Computed values

When the (10-12) surface of TbAl3Cl12 [P3112] (ending in Cl over Cl and 2 Cl, from the bulk band edges) is calculated with HSE06 hybrid DFT (remark: 4f levels left out), the electron affinity χ is 3.2 eV.

When a random solid solution of Ni0.062Zn0.938O [P6_3mc] is calculated with r2SCAN meta-GGA, the ΔE_mix is 19.6 meV atom⁻¹, the regular-solution coefficient of the mixing energy is 0.669 eV per shared site, the net magnetic spin moment μ_spin is 0.00 μB/atom, the mass per unit volume is 5.70 g cm⁻³ and the excess volume over the linear Vegard interpolation between end members is 1.3 %.

We ran r²SCAN+U on the (01-12) facet of Cs2KVF6 [R-3m] (KVF4-terminated, with F beneath, from the bulk band edges) and found that its ionization potential is 4.1 eV.

When the lithium–vacancy complex (Li_Zn–V_Zn) in InGaZnO4 [P2/m] (ordered mixed crystal) is calculated with r2SCAN meta-GGA, the metastable (-2/-1) defect level above the top of the valence band is 0.47 eV.

We ran r2SCAN meta-GGA on the (01-18) facet of Sr4AgF10 [R-3m] (F-terminated, with F and Sr beneath and, on the other side, F-terminated, with Sr beneath) and found that its γ_avg is 0.45 J/m2 and its average tensile surface stress (τ11 + τ22)/2 is 1.1 N/m.

We ran r²SCAN with HSE06 band edges on promethium incorporated on the calcium sublattice (Pm_Ca) in LiCa7Ge3H3 [Pnma] (8d site (0.18, 0.12, 0.55), growth conditions most favorable to the defect) and found that its formation energy (EF = Eg/2) is 0.16 eV.

When an oxygen vacancy (V_O) in delta-SrSiO3 (Wyckoff position 2i (0.43, 0.37, 0.4), at the chemical potential limit that most favours the defect) is calculated with r²SCAN with HSE06 band edges (remark: further charges may be stable), the formation energy (EF = Eg/2) is 1.26 eV.

When Ge on Si's site next to interstitial O in β-Si3N4 [P63/m] is calculated with HSE06 hybrid DFT, the metastable acceptor ionization energy (-1/0) is 2.54 eV and the metastable (-1/0) defect level below the bottom of the conduction band is 3.24 eV.

When aluminum incorporated on the magnesium sublattice (Al_Mg) in Ca2Mg2GeSi [P4mm] is calculated with r²SCAN with HSE06 band edges, the (0/+1) defect level above the top of the valence band is 0.48 eV and the donor ionization energy (0/+1) is 0.01 eV.

We ran r²SCAN with HSE06 band edges on a hydrogen interstitial defect (H_i) in rock-salt AlN (under the most favorable growth conditions for the defect) and found that its formation energy at the VBM for charge state +1 is 1.02 eV, its formation energy at the VBM for charge state 0 is 5.80 eV and its formation energy at the VBM for charge state -1 is 9.27 eV.

When CrAsO4 [Pnma] is calculated with r²SCAN+U, the magnetic moment per atom is 0.5 μB/atom.

When the (100) facet of ZnNbO3F [C2/m] (O-terminated, with Zn beneath, from the bulk band edges) is calculated with HSE06 hybrid DFT, the ionization potential is 8.3 eV.

When a lithium interstitial defect (Li_i) in BiO(NO3) [Pcca] is calculated with r²SCAN+rVV10 with HSE06 band edges (remark: further charges may be stable), the no. of unpaired electrons for defect charge +1 is 0.00 and the no. of unpaired electrons for defect charge 0 is 1.

We ran HSE06 hybrid DFT on C4H6FO6Tb [C2/m] (remark: 4f levels left out) and found that its theoretical monolayer band gap is 6.59 eV.

When a random solid solution of Fe2Mn0.5V0.5Al [I4mm] is calculated with r2SCAN meta-GGA, the ΔE_mix is 31.7 meV atom⁻¹, the regular-solution coefficient of the mixing energy is 0.508 eV per shared site, the net magnetic spin moment μ_spin is 0.00 μB/atom, the mass per unit volume is 6.51 g cm⁻³ and the excess volume over the linear Vegard interpolation between end members is 0.6 %.

When the (010) facet of Rb2Se3 [Cmc2_1] (Rb-terminated, with Rb and 2 Se beneath, from the bulk band edges) is calculated with r²SCAN+rVV10, the electron affinity χ is 2.4 eV.